DFT results

## Mg2PbMnO6 (space group R3, no. 146), point defect In_{Mg} (site 1 of 2), 1 out of 8
r²SCAN+rVV10 results
ΔE_sub: 2.71 eV

## Sc3InAl2N6 (space group Pmmm, no. 47), point defect Sn_{Al}, 1 out of 8
SCAN+rVV10 results
remark: doubtful: it includes the strain energy of another functional's geometry
ΔE_sub: 3.97 eV

## Hf2Nb2In (space group I4/mmm, no. 139), point defect Mg_{In}, 1 out of 5
vdW-DF2 results
remark: doubtful: it includes the strain energy of another functional's geometry
ΔE_sub: -0.01 eV

## ordered In0.25Al0.75P0.25As0.75 (space group Pmm2, no. 25), point defect Mg_{Al} (site 3 of 3), 1 out of 12
DFT-r2SCAN results
ΔE_sub: 0.90 eV

## Mg3HfTi2N6 (space group C2/m, no. 12), point defect Si_{N} (site 2 of 2), 1 out of 18
PET-OMat-S (machine-learned potential) results
ΔE_sub: 6.75 eV

## La2Au4Ga3Sb (space group P-4m2), Sn substituting for Sb, 1 in 4
DFT-HSE06 results
ΔE_sub: -0.16 eV

## La2AsSe (space group I41/amd), Sn substituting for As, 1 in 8
DFT (LDA) results
remark: doubtful: it includes the strain energy of another functional's geometry
ΔE_sub: 1.93 eV

## Ba3SrNb2O9 (space group P-3m1, no. 164), point defect Au_{Nb}, 1 out of 4
r²SCAN+rVV10 results
remark: doubtful: it includes the strain energy of another functional's geometry
ΔE_sub: 10.78 eV

## Ba3W2O9 (space group R-3c, no. 167), point defect Se_{W}, 1 out of 4
DFT-PBEsol results
ΔE_sub: 6.38 eV

## RbKAuP (space group Ama2, no. 40), point defect As_{P}, 1 out of 8
TM results
remark: doubtful: it includes the strain energy of another functional's geometry
ΔE_sub: -0.11 eV

## Hf2InN (space group R-3m, no. 166), point defect S_{N}, 1 out of 7
WC results
remark: doubtful: it includes the strain energy of another functional's geometry
ΔE_sub: 2.23 eV

## LiNbO3-type MgTiO3 (space group R3c), W substituting for Mg, 1 in 8
DFT-r2SCAN results
ΔE_sub: 5.04 eV